Computed values

Calculations on SiSe in Imma with r2SCAN+rVV10 yield a cell volume per atom of 26.3 Å^3/atom. With DFT-r2SCAN, we obtain for Y4PtSe3 in Cmmm a DOS at the Fermi level (SOC included) of 0.56 per eV per atom. With DFT-r2SCAN, we obtain for Y3Co2Al3 in Pnma a NN Co–Al separation of 2.43 Å and a NN Y–Co separation of 2.85 Å. With DFT-r2SCAN, we obtain for KEr(NH2)4 in C2/c a mean Bader atomic volume of potassium of 20.9 Å³, a mean Bader atomic volume of erbium of 13.7 Å³, a mean Bader atomic volume of nitrogen of 18.7 Å³ and a mean Bader atomic volume of hydrogen of 5.1 Å³. With DFT-r2SCAN, we obtain for MnGa in I41/amd (remark: metallic, and in good metals electrons carry most of the heat) a bulk-to-shear modulus ratio of 1.82, a speed of sound (longitudinal) of 5.09 km/s, a transverse acoustic velocity of 2.86 km/s, an average acoustic velocity of 3.19 km/s, a Debye temp. of 393 K and a theoretical minimum κL of 1.0 W m-1 K-1. With r2SCAN+rVV10, we obtain for Ba2MnThSe5 in Cmc21 a formation energy per atom of -1.97 eV atom⁻¹. With r2SCAN+rVV10, we obtain for W3MoTe2Se6 in P3m1 an energy above the hull (EAH) of 45 meV/atom, a crystal binding energy relative to isolated atoms of 4.86 eV atom⁻¹, a density of 8.73 g cm⁻³ and a SOC-corrected formation energy of -0.472 eV atom⁻¹. With DFT-r2SCAN, we obtain for SrIr3Cu2 in P6/mmm a lightness in the CIE L*a*b* color space of 84, a CIE a* of 0.00, a yellowness (b*) of 1 and a CIELAB chroma C* of 1. Calculations on TlAuPuSe3 in Cmcm with r2SCAN+rVV10 yield a 5f-projected electron count per Pu site in the occupied bands of 5.2, an occupied Pu 5f band center relative to the valence band maximum of -1.47 eV, a 4p-projected electron count per Se site in the occupied bands of 4.4 and an occupied Se 4p band center relative to the valence band maximum of -2.60 eV. Calculations on Zr2IrPd in Amm2 with DFT-r2SCAN yield an elastic tensor component C44 of 4.1 GPa, an elastic tensor component C55 of 63.9 GPa and an elastic tensor component C66 of 85.8 GPa. Calculations on BiTa3(PO4)6 in R3 with DFT-r2SCAN yield a 3p-projected electron count per P site in the occupied bands of 1.0, an occupied P 3p band center relative to the valence band maximum of -5.71 eV, a 2p-projected electron count per O site in the occupied bands of 5.0 and an occupied O 2p band center relative to the valence band maximum of -3.46 eV. Calculations on CoAlGe in Pnma with DFT-r2SCAN yield a calculated E_gap of 0.00 eV. Calculations on Hf2GaSb3 in P-4m2 with DFT-r2SCAN yield a Ga NQCC (absolute value) of 45.4 MHz and a highest Ga NQR frequency of 22.7 MHz. Calculations on Sc6Bi2Sb3Te in C2/m with r2SCAN+rVV10 yield a 3d-projected electron count per Sc site in the occupied bands of 1.8, an occupied Sc 3d band center relative to the Fermi level of -2.55 eV, a 6s-projected electron count per Bi site in the occupied bands of 1.7, an occupied Bi 6s band center relative to the Fermi level of -11.29 eV, a 6p-projected electron count per Bi site in the occupied bands of 4.0 and an occupied Bi 6p band center relative to the Fermi level of -2.69 eV. Calculations on Mg3Ga4Al2 in C2/m with DFT-r2SCAN yield an elastic tensor component C44 of 14.7 GPa, an elastic tensor component C55 of 27.0 GPa, an elastic tensor component C66 of 23.2 GPa, an elastic tensor component C15 of -8.0 GPa, an elastic tensor component C25 of -9.7 GPa and an elastic tensor component C35 of -2.0 GPa. With DFT-r2SCAN, we obtain for LiPd6Si4 in P-6m2 an ε2 at 3 eV excluding the intraband (Drude) term of 15 and an ε2 at 5 eV excluding the intraband (Drude) term of 6.4.